Calculated properties

r2SCAN+rVV10 run on cubic TiIr3(100) covered by cubic ErSb(100) finished: interface separation energy = 3.06 J m-2, d_min (film–substrate) = 2.65 Å, contact potential difference (CPD) = -1.03 eV
r2SCAN+rVV10 with HSE06 band edges run on Ag(001)/rutile-structured SnO2(110) interface finished: electron injection barrier = -0.32 eV; vs observed: Ag on SnO2: Schottky barrier for electrons 0.65 eV (298 K, photoresponse)
r2SCAN+rVV10 with HSE06 band edges run on cubic CeO2(111)/hexagonal GaN(0001)A junction finished: valence band discontinuity ΔEv (positive if higher in CeO2) = -0.74 eV, conduction band discontinuity ΔEc (positive if higher in CeO2) = -0.47 eV
r2SCAN+rVV10 run on orthorhombic BaCO3(101) covered by orthorhombic ZrGe2(010) (remark: this method failed a lab check: work of separation) finished: interface separation energy = 0.79 J m-2
r²SCAN run on crystalline W3TaC4 on top of a-HfO2 (remark: a learned potential made the glass) finished: work function of the separated electrode = 3.970 eV, work of separation W_sep without relaxation = 1.887 J m-2
r²SCAN run on GaAs(001) with a TaAl3 overlayer finished: γ_int = 0.93 J m-2
r2SCAN+rVV10 with HSE06 band edges run on hexagonal WSe2(0001)/cubic C(111) junction finished: valence band discontinuity ΔEv (positive if higher in WSe2) = 1.39 eV, conduction band discontinuity ΔEc (positive if higher in WSe2) = -2.50 eV
r2SCAN+rVV10 with HSE06 band edges run on zinc-blende BeTe(110) contacted by cubic LaPb3(110) (remark: this method failed a lab check: a barrier's change between two metals on one substrate) finished: electron injection barrier = 1.15 eV, hole injection barrier = 1.23 eV
r2SCAN with HSE06 band edges run on InAlAs2(110) with a NbZn3 overlayer (remark: this method failed its lab check) finished: electron injection barrier = 0.66 eV, hole injection barrier = 0.70 eV
r2SCAN+rVV10 run on AgMg(110)/C(001) (diamond type) interface (remark: this method failed its lab check) finished: work of interfacial separation per unit area = 2.40 J m-2, adhesion work (no more than twice the surface energy of the metal) = 2.18 J m-2, Young–Dupré contact angle = 0 deg
HSE06 with spin–orbit coupling run on In0.6875Al0.3125As/In0.625Al0.375As0.4375P0.5625 on InP(001) finished: conduction band discontinuity ΔEc (positive if higher in In0.625Al0.375As0.4375P0.5625) = 0.323 eV, valence band discontinuity ΔEv (positive if higher in In0.6875Al0.3125As) = 0.261 eV, theoretical bandgap of In0.6875Al0.3125As = 1.003 eV, theoretical bandgap of In0.625Al0.375As0.4375P0.5625 = 1.587 eV
r²SCAN run on c-BN(001) with a ScZn overlayer finished: γ_int = 1.89 J m-2